Within rev-vdW-DF2, solid Ni(C7H14NS2)2 (C7H14NS2 has SMILES CCCCN(CC)C(=S)[S-]) (molecular crystal, space group P21/c, Z = 2 in the primitive cell) (remark: this method missed its lab check on differences between like compounds) is found to have a ΔZPVE (solid → vapor) of -4.8 kJ mol⁻¹.

the phase change BiI3 (solid) → BiI3 (gas) (layered form in space group R-3, primitive cell containing 2 formula units) was studied in rev-vdW-DF2 (remark: this method missed its lab check on differences between like compounds), where its ΔZPVE (solid → vapor) equals -1.2 kJ mol⁻¹.